Computed values

DD-PBE0 on HSE06 geometries run on m-ZrO2, titanium–silicon complex (TiZr–SiZr), charge +1, spin 1/2, about C1 symmetry, nucleus: Zr with 7 O at 2.04 to 2.28 Å, 2.18 Å from the atom with the most spin (remark: a lower, rearranged state exists) finished: ⁹¹Zr nuclear quadrupole coupling constant (NQCC) = -31.0 MHz, local spin population from Voronoi analysis = -0.003 electrons